r2SCAN+rVV10 run on gamma-InSe in R3m, Sn at the Se position, Wyckoff 3a site, 3-fold coordinated by In, mean neighbour distance 2.65 Å (remark: this charge state isn't settled) finished: distance from the Sn atom to its nearest neighbour, In (charge 0) = 2.74 Å, displacement of the Sn atom from the lattice site (charge 0) = 0.24 Å